DFT results

- GeSi4C5 [I-4m2]: DFT (r2SCAN) (remark: doubtful) m_e* 0.29 m_0
- BiNbO4 [Cmc21]: DFT (PBEsol) (remark: doubtful) m_e* 0.78 m_0
- CsScO2 [R-3m]: SG4 m_e* 0.42 m_0
- CsRbTe [F-43m]: MS1 m_e* 0.35 m_0
- HfSi2C3 [Imm2]: DFT (r2SCAN) m_e* 0.32 m_0
- CaInAlCl5F [P1]: DFT (r2SCAN) m_e* 1.07 m_0
- ordered Hg0.375Cd0.625S0.625Se0.375 [P3m1]: DFT (r2SCAN) (remark: doubtful: the gap is so narrow that the bands may be inverted) m_e* 0.05 m_0
- SnCaAgNaS4 [I-4]: BLYP m_e* 0.39 m_0